DFT results

Zr3O2 [No. 8] was studied in r²SCAN, where its density equals 6.90 g/cm³, its energy above competing phases equals 13 meV/atom, its cohesive energy equals 6.89 eV/atom and its states at Fermi level equals 0.19 per eV per atom. Ni4ZnO5 [No. 12] was studied in r2SCAN+U, where its density equals 6.81 g/cm³. Within r²SCAN, MoSi2-type Al2Fe [No. 139] (spin polarization neglected) is found to have a density of 4.88 g/cm³ and a cohesive energy of 4.20 eV/atom. NiBa5O2 [No. 2] was studied in r²SCAN, where its density equals 3.55 g/cm³, its energy above competing phases equals 28 meV/atom, its cohesive energy equals 3.94 eV/atom and its states at Fermi level equals 0.59 per eV per atom. AlTiTaN4 [Pmc21] was studied in r²SCAN, where its density equals 7.62 g/cm³, its energy above competing phases equals 199 meV/atom, its cohesive energy equals 6.38 eV/atom and its states at Fermi level equals 0.01 per eV per atom. Within r²SCAN, Y2ScO3N [R3m] is found to have a density of 4.87 g/cm³, an energy above competing phases of 118 meV/atom and a cohesive energy of 6.92 eV/atom. TaSr2P2 [No. 136] was studied in r²SCAN, where its density equals 5.14 g/cm³, its energy above competing phases equals 249 meV/atom, its cohesive energy equals 4.55 eV/atom and its states at Fermi level equals 0.29 per eV per atom. Within r²SCAN, Al2V5C3 [No. 166] is found to have a density of 5.08 g/cm³, an energy above competing phases of 3 meV/atom, a cohesive energy of 5.94 eV/atom and a states at Fermi level of 0.50 per eV per atom. Within r²SCAN, Zr2VB2 [P4/mbm] is found to have a density of 6.15 g/cm³, an energy above competing phases of 52 meV/atom, a cohesive energy of 6.32 eV/atom and a states at Fermi level of 0.28 per eV per atom. Within r2SCAN+rVV10, Mo2Cu2Te5 [No. 14] is found to have a density of 7.72 g/cm³, an energy above competing phases of 34 meV/atom, a cohesive energy of 3.83 eV/atom and a states at Fermi level of 0.41 per eV per atom. Within r²SCAN, SnSrAs [No. 129] is found to have a density of 5.14 g/cm³, a cohesive energy of 3.53 eV/atom and a states at Fermi level of 0.294 per eV per atom. Within r²SCAN, Mg8Fe2O11 [C222] is found to have a density of 3.93 g/cm³, an energy above competing phases of 40 meV/atom and a cohesive energy of 5.22 eV/atom. AgRb3O [No. 194] was studied in r²SCAN, where its density equals 3.45 g/cm³, its energy above competing phases equals 56 meV/atom and its cohesive energy equals 2.19 eV/atom. Bi4InCuBa4 [No. 6] was studied in r²SCAN, where its density equals 6.72 g/cm³, its energy above competing phases equals 42 meV/atom, its cohesive energy equals 3.23 eV/atom and its states at Fermi level equals 0.03 per eV per atom. NiBi2O5 [No. 14] was studied in r2SCAN+U+rVV10, where its density equals 8.31 g/cm³ and its energy above competing phases equals 43 meV/atom. FeCs3I3Br2F [No. 7] was studied in r2SCAN+U, where its density equals 4.16 g/cm³. Within r2SCAN+rVV10, TiCuTeO5 [No. 2] is found to have a density of 5.34 g/cm³, an energy above competing phases of 79 meV/atom and a cohesive energy of 5.04 eV/atom. Gd2SnO5 [Cm] was studied in r2SCAN+rVV10, where its density equals 7.68 g/cm³, its energy above competing phases equals 71 meV/atom and its cohesive energy equals 6.37 eV/atom. HfCaO [No. 8] was studied in r²SCAN, where its density equals 7.77 g/cm³, its energy above competing phases equals 49 meV/atom, its cohesive energy equals 5.86 eV/atom and its states at Fermi level equals 0.27 per eV per atom. Ga3Ni2LiO7 [No. 12] was studied in r2SCAN+U, where its density equals 5.03 g/cm³, its energy above competing phases equals 636 meV/atom and its states at Fermi level equals 0.03 per eV per atom. Within r²SCAN, PuTh2La2 [No. 166] is found to have a density of 9.79 g/cm³, an energy above competing phases of 27 meV/atom, a cohesive energy of 4.58 eV/atom and a states at Fermi level of 1.30 per eV per atom. Ge2NbO6 [No. 7] was studied in r²SCAN, where its density equals 6.11 g/cm³, its energy above competing phases equals 56 meV/atom and its cohesive energy equals 5.60 eV/atom. Within r²SCAN, MgBi2PbO8 [No. 2] is found to have a density of 8.13 g/cm³ and an energy above competing phases of 36 meV/atom. CoSnO3 (cobalt metastannate) [No. 186] was studied in r2SCAN+U, where its density equals 6.39 g/cm³. Y2CoNi9 [Immm] was studied in r²SCAN, where its density equals 7.95 g/cm³ and its energy above competing phases equals 10 meV/atom. PbF [R-3m] was studied in r2SCAN+rVV10, where its density equals 9.64 g/cm³, its energy above competing phases equals 527 meV/atom, its cohesive energy equals 3.41 eV/atom and its states at Fermi level equals 0.58 per eV per atom. Within r2SCAN+rVV10, GaZnPO [No. 29] is found to have a density of 4.47 g/cm³, an energy above competing phases of 114 meV/atom and a cohesive energy of 3.78 eV/atom. Within r²SCAN, PtCu2Si [No. 11] is found to have a density of 11.06 g/cm³, an energy above competing phases of 90 meV/atom, a cohesive energy of 4.79 eV/atom and a states at Fermi level of 0.35 per eV per atom. Within r2SCAN+U, ScNiSbO5 [No. 158] is found to have a density of 5.76 g/cm³. MoBa3OSe4 [No. 8] was studied in r²SCAN, where its density equals 5.42 g/cm³, its energy above competing phases equals 418 meV/atom and its cohesive energy equals 4.40 eV/atom. Within r2SCAN+rVV10, La3AlO [Pm-3m] is found to have a density of 6.04 g/cm³, an energy above competing phases of -34 meV/atom, a cohesive energy of 5.34 eV/atom and a states at Fermi level of 0.48 per eV per atom. Within r2SCAN+rVV10, V2IrO7 [No. 65] is found to have a density of 3.27 g/cm³, a cohesive energy of 5.67 eV/atom and a states at Fermi level of 0.176 per eV per atom.